crystal & system & theory & remark & result \\
\hline
HCOOH* → COOH* + H* on Ir(211) precovered with 12.8 F/nm² & simulation cell of 1.09 nm² in the surface plane & harmonic transition-state theory on rev-vdW-DF2 & this method missed its lab check on clean surfaces' barriers; the layer rearranges into a higher form than its reference, and a lower one may exist & log10(k1/s⁻¹), forward step, T = 200 °C -0.6; log10(k1/s⁻¹), forward step, T = 300 °C 1.7; log10(k1/s⁻¹), forward step, T = 400 °C 3.3; log10 of the reverse rate coefficient in s⁻¹ per surface site at 300 °C, for unit coverages of the reacting species 1.1 \\
nonpolar Pbcn phase of HfO2 with 3.12% cation-site Sc and 1.56% anion-site H substitution & 0 GPa, Hf31ScO63H quasirandom supercell, single configuration & r²SCAN+rVV10 & - & effective number of nearest neighbors of H 2.9; mean bond distance of H to its bonded neighbours 2.173 Å \\